First-principles data

At the vdW-DF level, NbMoWS6 (P1) (remark: doubtful: it includes the strain energy of another functional's geometry) shows a NbW2S6–NbMo2S6 mixing energy (Cm endmembers as reference) of -1.912 meV atom⁻¹.